First-principles data

Within r2SCAN, monoclinic Ti9C6Sb2 (space group C2/m) (remark: the magnetic order is undecided) is found to have a lead of parallel spins over the best other order of 1 meV per magnetic atom.

Within r2SCAN, Bi2OF4 (space group Cmcm) is found to have a net moment of 0.00 μB/atom.

AgCu2VTe4 (space group P-42m) was studied in r²SCAN+rVV10, where its theoretical band gap equals 0.64 eV.

tetragonal Na2SrTeI2 (space group P4/nmm) was studied in r²SCAN+rVV10, where its density equals 4.11 g/cm³, its energy above competing phases equals 12 meV/atom and its cohesive energy equals 3.24 eV/atom.